We ran LAK on r2SCAN geometries on an O atom (neighbours Zn at 2.06 Å (which has 4 O), In at 2.14 Å (6 O), In at 2.28 Å (6 O), In at 2.28 Å (6 O); 2.49 Å from the defect) at interstitial H (charge -1; as H on metal; nearest metals Zn at 1.7 Å, In at 1.9 Å, In at 2.7 Å, In at 3.1 Å and In at 3.2 Å) in amorphous In-Zn oxide (In:Zn = 2:1) (remark: such values missed their lab check; a learned potential made the glass; usually not the lowest form at this charge) and found that its oxygen-17 quadrupolar coupling C_Q is 2.90 MHz and its quadrupole asymmetry parameter η is 0.60.